Calculated properties

orthorhombic perovskite SrZrO₃ [Pnma], (001) facet, 11.5 Å film
functional: SevenNet-l3i5 (machine-learned potential)
surface energy: 1.02 J/m²

Zr₃CN [R-3], (0001) facet, 5.3 Å film
functional: PET-OMat-S (machine-learned potential)
surface energy: 2.65 J/m²

MgZnHf₂O₆ [R3]
functional: r2SCAN meta-GGA
formation energy: -3.25 eV atom⁻¹

Na₂PdC₂ [P-3m1], (11-20) facet, 8.9 Å film
functional: HSE06@PBE
E_vac − E_CBM: 2.99 eV

VPtSi [F-43m], (110) facet, 6.2 Å film
functional: DFT (PBE)
remark: doubtful
near-Fermi-level density of states (DOS, window half-width ≈ 0.2 eV): 0.836 states/eV per atom
near-EF spin polarization: 2.63 %
maximum site-projected spin moment: 1.469 μB

TiO₂-B, (100) facet, 5.9 Å film
functional: MACE-MPA-0 (machine-learned potential)
surface energy: 0.34 J/m²
lab value: TiO2 (rutile, P42/mnm): mean surface energy = 2.2 J/m² (anhydrous surface)

Ta₂TiC₃ [C2/m], (100) facet, 19.8 Å film
functional: DFT (PBEsol)
average nearest-neighbour interatomic distance: 2.155 Å
vertical distance between the film's topmost and bottommost nuclei: 17.66 Å
shortest interatomic contact: 2.062 Å

VPt₂Si₃ [Pmc2₁], neutral missing platinum atom (next to 2 Pt, 5 Si and 3 V), 24-atom cell, from the pure elements
functional: PET-OMat-S (machine-learned potential)
formation enthalpy: 2.40 eV